Computed values

| Crystal | Space group | System | Method | Result |
|---|---|---|---|---|
| F₆Na₃V | P2₁/c, monoclinic | (010) surface, outermost layer F, subsurface F | r2SCAN+U | height of occupied surface states above the valence-band maximum (VBM) 0.53 eV; mean of the two principal surface stresses (tension positive) -0.2 N/m |
| Ba₆F₂₆Mg₇ | Immm, orthorhombic | (001) surface, outermost layer Mg, subsurface 4 F and 3 Ba | DFT (r2SCAN) | height of occupied surface states above the valence-band maximum (VBM) 0.19 eV; unoccupied surface-state depth (Ec − Ess) 0.70 eV; mean of the two principal surface stresses (tension positive) 0.4 N/m |